| Compound | Symmetry | Method | Remark | Result |
|---|---|---|---|---|
| hexagonal Y₅Pb₃ | P6₃/mcm, no. 193 | r2SCAN | the magnetic order is undecided | largest atomic magnetic moment 0.05 Bohr magnetons; μ_0M_s 0.02 T; magnitude of the spin polarization at the Fermi level 2 %; FM stabilisation energy against the most favourable competing order 0.0 meV per magnetic atom |
| InₓAl₁₋ₓAs (x = 0.4375)/AlAs heterojunction on GaAs(001) | - | HSE06 + SOC | - | conduction-band offset (AlAs minus In₀.₄₃₇₅Al₀.₅₆₂₅As) -0.0886 eV; valence-band offset (In₀.₄₃₇₅Al₀.₅₆₂₅As minus AlAs) 0.391 eV; computed bandgap of In₀.₄₃₇₅Al₀.₅₆₂₅As 1.67 eV; computed bandgap of AlAs 1.97 eV |
| Ca₄Bi₂O (001) on a Si (100) substrate, fit 2 | - | r2SCAN+rVV10 | - | W_sep 0.955 J/m2; closest atomic contact across the interface 2.76 Å; interfacial dipole shift -1.49 eV |
| Fm-3m PbSe(100) on Pnma GeS(100), fit 2 | - | r2SCAN+rVV10 | - | W_sep 0.445 J/m2; closest atomic contact across the interface 3.18 Å; interfacial dipole shift -0.223 eV |
| L10 AgAu | P4/mmm, no. 123 | r2SCAN | - | in-plane strain ε at the optimal symmetry-retaining epitaxial match with diamond(001) 12.8 %; smallest supercell area lattice-matched to diamond(001) within 2% 82 Å²; in-plane strain for the best simple symmetry-conserving match to (001)-oriented diamond 12.8 %; misfit strain for the best simple match to diamond(001) 12.8 % |
| MoSi₂ (001) on a Ti₃Se₄ (112̄0) substrate | - | r2SCAN+rVV10 | - | W_sep 1.11 J/m2; closest atomic contact across the interface 2.27 Å; ΔΦ (MoSi₂ relative to Ti₃Se₄) 0.143 eV |
| Si/Si₁₋ₓGeₓ (x = 0.53125) heterojunction on Si₀.₇₅Ge₀.₂₅(110) | - | HSE06 + SOC | - | conduction-band offset (Si₀.₄₆₈₇₅Ge₀.₅₃₁₂₅ minus Si) 0.232 eV; valence-band offset (Si minus Si₀.₄₆₈₇₅Ge₀.₅₃₁₂₅) -0.449 eV; computed bandgap of Si 1.05 eV; computed bandgap of Si₀.₄₆₈₇₅Ge₀.₅₃₁₂₅ 0.836 eV |
| P63mc AlN(11-20) on P42/nmc ZrO2(100) | - | r2SCAN+rVV10 | - | W_sep 1.85 J/m2; closest atomic contact across the interface 1.79 Å; interfacial dipole shift 1.39 eV |
| YZn (110) on a cubic HfO₂ (110) substrate | - | r2SCAN+rVV10 | this method failed a lab check: work of separation | W_sep 2.70 J/m2 |
| Nb (110) on a Li₂CN₂ (101) substrate | - | r2SCAN+rVV10 | this method failed a lab check: work of separation | W_sep 0.636 J/m2 |
| ZnSnAs₂ (110)/As₂Te₃ (201) interface | - | r2SCAN+rVV10 with HSE06 band edges | - | valence-band offset (ZnSnAs₂ minus As₂Te₃) 0.183 eV; conduction-band offset (ZnSnAs₂ minus As₂Te₃) 0.162 eV |
| Cu₂SiS₃ (010)/SiO₂ (100) (I4̄2d) interface | - | r2SCAN+rVV10 with HSE06 band edges | - | valence-band offset (Cu₂SiS₃ minus SiO₂) 4.53 eV; conduction-band offset (Cu₂SiS₃ minus SiO₂) -0.789 eV |
| Ag (100) on a BaO₂ (001) substrate | - | r2SCAN+rVV10 | - | closest atomic contact across the interface 2.27 Å; interfacial dipole shift 0.377 eV |
| RbIO₃ (112̄0) on a CuGaS₂ (110) substrate, fit 2 | - | r2SCAN+rVV10 | - | W_sep 0.562 J/m2; closest atomic contact across the interface 1.95 Å; interfacial dipole shift -0.985 eV |
| TiAl₃ (112) on a LaNi₂ (100) substrate | - | r2SCAN+rVV10 | - | W_sep 3.04 J/m2; closest atomic contact across the interface 2.31 Å; ΔΦ (TiAl₃ relative to LaNi₂) 0.805 eV |
| Pd (111) on a Ta₂N (101̄0) substrate, fit 2 | - | r2SCAN+rVV10 | - | W_sep 4.65 J/m2; closest atomic contact across the interface 2.23 Å; ΔΦ (Pd relative to Ta₂N) 1.09 eV |